Q: What does DFT (PBEsol) give for the (001) surface of Ti4NbCN4 [I4/mmm] (10.6 Å film)?
A: The density of states within about 0.2 eV of the Fermi level is 0.425 states/eV per atom.

Task: estimate the DFT (r2SCAN) result for Pb$_6$Sn$_2$Te$_5$S$_3$ [Cm].
Answer: mean electron mass 0.22 m_e

Task: estimate the r2SCAN+SOC result for A15 Cr$_3$Ir.
Answer: density of states within about 0.4 eV of the Fermi level 1.295 states/eV per atom

Task: estimate the MACE-MPA-0 (machine-learned potential) result for the (100) surface of InAl$_4$As$_3$Sb$_2$ [Imm2] (slab thickness = 8.4 Å).
Answer: surface energy 0.5 J/m2

Task: estimate the DFT (r2SCAN) result for a neutral Sr vacancy in RaSrBr4 [R-3m] (24-atom cell).
Answer: mean outward shift of the defect site's first shell of neighbours 0.112 Å and largest shift of a host atom 0.145 Å

Q: What does DFT (PBEsol) give for Mo$_2$NiAl$_9$ [P1]?
A: The density of states within about 0.4 eV of the Fermi level is 0.466 states/eV per atom.

Task: estimate the r2SCAN+rVV10 result for the (001) surface of RuNi5 [Pmmn] (10.0 Å film).
Answer: density of states within about 0.2 eV of the Fermi level 0.826 states/eV per atom, spin polarisation near the Fermi level -64.23 % and largest spin moment on one atom 2.103 μB

Q: What does optPBE-vdW give for Zn substituting for Ge (6-fold site) in Ca3Mg4Ge4 [C2/m] (1 in 12) (remark: doubtful: it includes the strain energy of another functional's geometry)?
A: The substitution energy is 1.1 eV.

Q: What does hybrid DFT (HSE06) give for the (010) surface of AgH$_3$NBr [P2$_1$/m] (slab thickness = 14.8 Å)?
A: The calculated smallest direct gap is 3.728 eV.

Q: What does hybrid DFT (HSE06) give for Ni$_2$Sn$_3$ [P6$_3$/mmc]?
A: The density of states within about 0.4 eV of the Fermi level is 0.255 states/eV per atom.

Task: estimate the DFT (PBEsol) result for Pb substituting for Nb in L12 NbRu3 [Pm-3m] (1 in 8) (remark: doubtful).
Answer: substitution energy 2.9 eV

Q: What does DFT-LDA give for a tin atom occupying an aluminum lattice site in fluorite-type AuAl$_2$ (site fraction 1/16) (remark: doubtful: it includes the strain energy of another functional's geometry)?
A: The substitution energy is 0.8 eV.

Q: What does DFT (PBEsol) give for ScHf$_2$B$_6$ [P$\bar{3}$1m]?
A: The density of states within about 0.4 eV of the Fermi level is 0.173 states/eV per atom.

Task: estimate the hybrid DFT (HSE06) result for the (100) surface of YGe$_3$ [Cmcm] (slab thickness = 10.0 Å).
Answer: calculated band gap 0.0 eV

Task: estimate the MS-B86bl result for Ir substituting for Mg in karrooite (MgTi2O5) [Cmcm] (1 in 6) (remark: doubtful).
Answer: net spin moment of the cell 0.999 μB

Q: What does TM give for the (010) surface of CaBiO$_3$ [P2$_1$/c] (slab thickness = 9.0 Å)?
A: The calculated smallest direct gap is 1.406 eV.

Task: estimate the DFT (r2SCAN) result for the (11-20) surface of ScSH [P-6m2] (5.2 Å film).
Answer: surface energy 1.4 J/m2

Q: What does MACE-MPA-0 (machine-learned potential) give for neutral zirconium on the hafnium site (site 3 of 3) in ordered Hf$_{0.75}$Zr$_{0.25}$O$_2$ [Pm] (vs. pure elements, 48 atoms/cell)?
A: The defect formation energy is 0.5 eV.

Q: What does hybrid DFT (HSE06) give for the (100) surface of SrZn$_2$Sn$_2$ [P2$_1$/m] (slab thickness = 18.7 Å)?
A: The density of states within about 0.2 eV of the Fermi level is 0.184 states/eV per atom.

Task: estimate the hybrid DFT (HSE06) result for a (001) film of RhPtPd4 (about 13 Å thick (on the ordered crystal's own axes), with Ag for the outermost Pd).
Answer: net moment 0.6 μB/atom

Q: What does DFT-LDA give for a sheet of MnNiS4 [C2/m] (1 layer)?
A: The net moment is 0.4 μB/atom.

Task: estimate the DFT (r2SCAN) result for a (001)-oriented film of BaNiSi (thickness: approx. 8 Å, indexing: ordered cell, substitution: Pb for outermost Si).
Answer: work function 4.2 eV

Task: estimate the DFT (r2SCAN) result for RbAg$_2$Cl$_3$ [Immm].
Answer: volume 27 Å³/atom

Task: estimate the DFT (r2SCAN) result for a neutral H interstitial in SnGe6Si9 [Pm] (32-atom cell).
Answer: largest shift of a host atom 0.583 Å